First-principles data

[LDA on r2SCAN+rVV10 geometries] freestanding (001)-oriented HfO₂ thin film 6 cation layers thick, cut from the ferroelectric orthorhombic Pca2_1 phase, polar axis c, 1×2 cell, with 2 × (OH⁻ added on the positive face and H⁺ added on the negative face), doped with 1 N for O and 1 F for O per 52 Å² cell, dopants in the middle layers (remark: not checked against measurements; sensitive to the arrangement of H; its sign can depend on which middle layer the dopants took): change on doping in the vacuum-level step (polarization's positive face minus polarization's negative face) = -0.24 eV
[PBEsol ΔSCF on r2SCAN+rVV10 geometries] β-Si₃N₄(0001) (6.0 NH₂/nm², 6.0 NH/nm²), N atom (in C2H7AlN; bonded to 2 H and Al; accepting 3 H bonds from N) of the adsorbed product of the step N-AlEt2* + NH3 → N-AlEt(NH2)* + C2H6 (earlier: AlEt3 monomer binds at N-H and loses Et as C2H6), at a coverage of 0.67/nm² (remark: not checked against measurements; the product may have lower forms): core-level N 1s binding-energy shift (relative to N bonded to 3 H in gaseous NH3) = -3.72 eV
[harmonic transition-state theory on r2SCAN+rVV10//rev-vdW-DF2] CH₃C(CH₃)NC(CH₃)NC(CH₂)CH₂* + O* → CH₃C(CH₂)NC(CH₃)NC(CH₂)CH₂* + OH* step on the (111) surface of Cu (remark: the same calculation in rev-vdW-DF2 missed its lab check on barriers): log10 of the forward rate constant in s⁻¹ (200 °C, per site at unit coverages) = 11.1, log10 of the forward rate constant in s⁻¹ (300 °C, per site at unit coverages) = 11.2, log10 of the forward rate constant in s⁻¹ (400 °C, per site at unit coverages) = 11.2, log10 of the backward rate constant in s⁻¹ (300 °C, per site at unit coverages) = 5.7
[r2SCAN+rVV10] methylated a-SiO₂ representing SiOCH, with surface densities of 2.8 nm⁻² for Si-CH₃ and 1.4 nm⁻² for OH, reaction O-H* + MoOCl4 → O-MoOCl3* + HCl, 1.45 nm² supercell (remark: not checked against measurements; one patch of a glass that a learned potential made; the slab may have a lower form): reaction energy (from the separated reactants to the adsorbed products) = -0.50 eV, reaction energy (from the separated reactants to the separated products) = -0.24 eV, desorption energy of the gaseous product = 0.25 eV
[optB88-vdW on rev-vdW-DF2 geometries] bare monoclinic WO3(001), ordered monolayer of the thiol C4H10S (R-SH → RS* + H*, R = butyl, H* on a surface anion), 3.69 molecules per nm², 2 per cell (remark: not checked against measurements; protons moved, so the layer isn't quite the equation's product): reaction energy per molecule (from the uncoated surface and the gas, negative if favourable) = -1.40 eV
[ωB97M(2)//PBE0-D3(BJ)] gas-phase reaction In(iPr)Cl2 → InHCl2 + propene (remark: not checked against measurements): reaction enthalpy at 298 K = 100.3 kJ/mol
[HSE06] BN [F4̄3m], Zr_B center: distance from the Zr atom to its nearest neighbour, N (charge +1) = 1.89 Å, displacement of the Zr atom from the lattice site (charge +1) = 0.04 Å, distance from the Zr atom to its nearest neighbour, N (charge 0) = 1.89 Å, displacement of the Zr atom from the lattice site (charge 0) = 0.17 Å
[scalar-relativistic ωB97M-V] an isolated pair of neutral Ag and In atoms, lowest electronic state found, head-on collision, by centre-of-mass energy (remark: not checked against measurements): distance of closest approach (at 1000 eV) = 0.713 Å, distance of closest approach (at 3000 eV) = 0.515 Å